First-principles data

| Formula | Symmetry | System | Theory | Remark | Result | observed |
|---|---|---|---|---|---|---|
| SrZrTe3 | #62 | - | r²SCAN+rVV10 | - | magnetization M 0.0 μ_B/atom | - |
| Ba2Nb3O9 | #123 | - | DFT (r2SCAN) | - | formation energy per atom -3.1 eV per atom | - |
| Sc2Tl | #194 | - | DFT-PBE | - | formation energy per atom -0.3 eV per atom | - |
| NaTaF4 | #14 | - | r²SCAN+rVV10 | - | average volume per atom 14 Å³/atom | - |
| ullmannite-type BiIrTe | - | - | DFT-PBE | - | formation energy per atom -0.2 eV per atom | - |
| Th2Os3Ir3Si4 | #191 | nonmagnetic calculation | DFT (r2SCAN) | - | calculated density 14.35 g/cm^3; cohesive energy per atom 7.15 eV per atom; DOS(E_F) 0.433 per eV per atom | - |
| Cs3LiSn4 | #4 | - | hybrid DFT (HSE06) | - | calculated electronic band gap 1.5 eV | - |
| ScV6Ge4Sb2 | #191 | - | DFT (r2SCAN) | - | formation energy per atom -0.4 eV per atom | - |
| KNiBr3 | #194 | - | r²SCAN+rVV10 | - | calculated density 4.10 g/cm^3; formation energy with respect to competing phases 20 meV atom⁻¹; cohesive energy per atom 3.24 eV per atom | - |
| MgMn5As4 | #115 | - | DFT (r2SCAN) | the magnetic order is undecided | largest local moment 4.25 Bohr magnetons; μ_0M_s 0.27 T; energy of the lowest non-ferromagnetic order relative to the ferromagnetic state -411 meV per magnetic atom | - |
| Cs3HS2O8 | #12 | - | DFT (r2SCAN) | - | average volume per atom 18 Å³/atom | - |
| LiMgAuSn | F-43m | - | DFT-PBE | - | calculated density 7.53 g/cm^3; cohesive energy per atom 2.71 eV per atom; DOS(E_F) 0.34 per eV per atom | - |
| PdIBr | #7 | - | r²SCAN+rVV10 | - | formation energy per atom -0.3 eV per atom | - |
| CaFeOSe | Cmc21 | - | DFT (r2SCAN) | - | formation energy per atom -1.8 eV per atom | - |
| CrRh | P4/mmm | - | DFT-PBE | - | calculated density 9.69 g/cm^3; formation energy with respect to competing phases 10 meV atom⁻¹; cohesive energy per atom 5.00 eV per atom; DOS(E_F) 1.40 per eV per atom | - |
| NbNiGa | #63 | - | DFT (r2SCAN) | - | magnetization M 0.3 μ_B/atom | - |
| CrN | #166 | - | DFT-PBE | - | shear modulus 216 GPa; Young's modulus of elasticity 537 GPa | CrN (Fm-3m): Young's modulus 400 GPa (298 K) |
| NaBaBiF6 | #143 | - | hybrid DFT (HSE06) | - | calculated electronic band gap 6.7 eV | - |
| orthorhombic La2TiO5 | - | - | DD-r²SCANH with spin-orbit coupling | - | lowest direct band-to-band transition energy minus band gap in DD-r2SCANH 0.14 eV | - |
| Ce3Cu3Sb4 | I-43d | - | r²SCAN+rVV10 | the magnetic order is undecided | magnetization M 0.3 μ_B/atom | - |
| NiFe5O6F2 | #166 | - | DFT (r2SCAN) | - | calculated density 5.16 g/cm^3; formation energy with respect to competing phases 86 meV atom⁻¹; cohesive energy per atom 4.99 eV per atom; DOS(E_F) 0.27 per eV per atom | - |
| BaFe(SO4)2 | #12 | - | r²SCAN+U | - | magnetization M 0.0 μ_B/atom | - |
| ScMoB3 | #63 | - | DFT (r2SCAN) | - | calculated density 5.79 g/cm^3; cohesive energy per atom 6.40 eV per atom; DOS(E_F) 0.18 per eV per atom | - |
| Hf2Ni4Be13 | #12 | - | DFT (r2SCAN) | - | formation energy per atom -0.3 eV per atom | - |